First-principles data

When AlN (P63mc) is measured, the electron affinity is 1.9 eV. PBE predicts that the (110) surface of AlN (Fm-3m) (7.2 Å film) has an electron affinity (EA) of 3.82 eV.

PW91 gives titanium monosulfide (P-6m2) a mean magnitude of the group velocity on the Fermi surface of 2.275 10⁵ m/s.

PBEsol predicts that the (100) surface of InAl3As4 (I4/mmm) (13.4 Å film) has a γ_surf of 0.46 J m⁻².

PBE0@PBE predicts that a 2D form of HfSn2Se6 (C2/m) (2 layers) has an ionization potential (IP) of 6.65 eV.

LDA predicts that TiSnSe4 (P2/m) (remark: without LO-TO splitting) has a highest phonon wavenumber at q = 0 (without LO–TO splitting) of 281 cm⁻¹.

r²SCAN predicts that the neutral S_Se defect in ordered SrSe0.75S0.25 (Pm-3m) (32-atom cell, from the pure elements) has a defect formation energy of -0.17 eV.

PBEsol predicts that W4Mo (R-3m) has a D(E) averaged from about 0.4 eV below to about 0.4 eV above EF of 0.513 states/eV per atom.

PBEsol gives the neutral Sc_Y defect in YScInN3 (I4mm) (30-atom cell) a calculated largest eigenvalue gap in the neighborhood of the Fermi level of 0.567 eV and a calculated E_gap (HOMO-LUMO) of 0.567 eV.

PET-OMat-S (machine-learned potential) predicts that a PdNi(10-10) slab (R-3m) (3.8 Å film) has a γ_surf of 1.69 J m⁻².

SevenNet-0 (machine-learned potential) predicts that Hf3NbN4 (C2/m) has a GH of 94.51 GPa, a VRH-averaged elastic modulus E of 257.1 GPa and a ν_VRH of 0.360.

r²SCAN+rVV10 gives TiVO4 (P-42_1m) (remark: doubtful: it includes the strain energy of another functional's geometry) an E_f of -3.00 eV/atom.

PBE+D3 gives an InAlAsSb(11-20) slab (R3m) (8.7 Å film) an ionization potential (IP) of 4.78 eV.

PBE predicts that a TaNbCN(11-20) slab (R3m) (6.3 Å film) has a ⟨dNN⟩ of 2.093 angstrom, a film thickness (nucleus to nucleus) of 4.783 angstrom and a minimum nearest-neighbour distance of 2.030 angstrom.

PBE gives a neutral Ge vacancy (site 2 of 3) in Ge3Si5 (Cm) (32-atom cell, Ge-rich) (remark: doubtful: it includes the strain energy of another functional's geometry) a defect formation energy of 3.21 eV.

PBEsol predicts that Zn2SeS (P-4m2) has a calculated density of 4.830 g/cc, a ⟨dNN⟩ of 2.360 angstrom, a mean bond length at the S site for 4-fold coordination of 2.339 angstrom and a mean bond length at the Se site for 4-fold coordination of 2.424 angstrom.

PBE gives a CrMoCN(11-20) slab (P3m1) (7.0 Å film) (remark: doubtful) a ⟨dNN⟩ of 1.958 angstrom, a film thickness (nucleus to nucleus) of 5.557 angstrom and a minimum nearest-neighbour distance of 1.872 angstrom.